Computed values

LAK gives Mg2NiPd3Al2 in I4mm (remark: doubtful: it includes the strain energy of another functional's geometry) a ΔE_mix vs. P4/mmm MgNi₂Al and P4/mmm MgPd₂Al of 15.80 meV per atom.